First-principles data

Compound & Symmetry & Functional & Mean distance from the Rb site to its 4 nearest neighbours [Å] \\
\hline
KRb2InF4 & No. 6 & GGA-PBEsol & 2.779 \\